Simulation summary

HSE06 gives a neutral Cd antisite on the Hg site (CdHg) in tetragonal ordered Cd₀.₅Hg₀.₅S in #122 (32-atom cell, from the pure elements) (remark: doubtful: it includes the strain energy of another functional's geometry) a defect formation energy of -1.06 eV.
r²SCAN+rVV10 predicts that a neutral Te interstitial in W2TiMoTe8 in Pmm2 (24-atom cell, from the pure elements) (remark: doubtful: a reported test of magnetic order or of stability may not show what is said of it) has a defect formation energy of 2.67 eV.
PET-OMat-S+D3(BJ) (machine-learned potential) gives a neutral Sn vacancy (VSn) (site 2 of 2) in trigonal TiSnS₄ in #156 (36-atom cell, from the pure elements) a defect formation energy of 5.75 eV.
PBEsol predicts that a neutral B interstitial defect (Bᵢ) in rhombohedral HfZr₃NbN₅ in #160 (30-atom cell, from the pure elements) has a defect formation energy of 3.99 eV.
r²SCAN gives a neutral Mo vacancy (Vac(Mo)) in cubic VMo in #227 (32-atom cell, V-rich) a defect formation energy of 3.60 eV.
PET-OMat-S (machine-learned potential) gives a neutral Nb interstitial in Rb3NbSe3Te in R3m (32-atom cell, from the pure elements) a defect formation energy of 2.24 eV.
r²SCAN+rVV10 gives a neutral Sb vacancy (VSb) in monoclinic Ga₄PAs₂Sb in #6 (32-atom cell, from the pure elements) (remark: doubtful: it includes the strain energy of another functional's geometry) a defect formation energy of 2.46 eV.
r²SCAN+SOC gives a neutral Ge vacancy (VGe) (site 2 of 3) in tetragonal Sr₂Pt₃AuGe₄ in #115 (30-atom cell, from the pure elements) (remark: doubtful: it includes the strain energy of another functional's geometry) a defect formation energy of 1.31 eV.
PBEsol predicts that a neutral Co vacancy (VCo) in tetragonal Fe₃Co₄Si in #139 (32-atom cell, from the pure elements) has a defect formation energy of 1.34 eV.
HSE06 gives a neutral Ag vacancy (VAg) (14-fold site) in tetragonal Pd₄Ag₃Te in #139 (32-atom cell, from the pure elements) (remark: doubtful: it includes the strain energy of another functional's geometry) a defect formation energy of 1.14 eV.
HSE06 predicts that a neutral V-on-Mn antisite in V4W3Mn in P4/mmm (32-atom cell, from the pure elements) (remark: doubtful: it includes the strain energy of another functional's geometry) has a defect formation energy of -1.19 eV.
SG4 gives a neutral vanadium vacancy (Vac(V)) in monoclinic Ti₂VC₂ in #12 (30-atom cell, from the pure elements) (remark: doubtful: it includes the strain energy of another functional's geometry) a defect formation energy of 4.29 eV.
r²SCAN+D4 gives a neutral In antisite on the Se site (InSe) (site 7 of 8) in trigonal ordered In₀.₈₇₅Ga₀.₁₂₅Se in #156 (48-atom cell, from the pure elements) (remark: doubtful) a defect formation energy of 3.28 eV.
r²SCAN+rVV10 predicts that a neutral O interstitial in LaRu in P63/mmc (32-atom cell, from the pure elements) (remark: doubtful) has a defect formation energy of -3.95 eV.
HSE06 gives a neutral Sb vacancy (VSb) (site 1 of 4) in monoclinic Ge₂Sb₄STe₇ in #6 (28-atom cell, from the pure elements) (remark: doubtful: it includes the strain energy of another functional's geometry) a defect formation energy of 1.13 eV.
SevenNet-0 (machine-learned potential) gives a neutral O vacancy (VO) in monoclinic Ag₂PdO₂ in #12 (35-atom cell, from the pure elements) a defect formation energy of 0.97 eV.